Simulation summary

HSE06 hybrid DFT gives Mg6HgO7 (space group R-3m) a computed band gap of 2.67 eV.
HSE06 hybrid DFT gives Sn2GeSi (space group R3m) a computed band gap of 0.50 eV.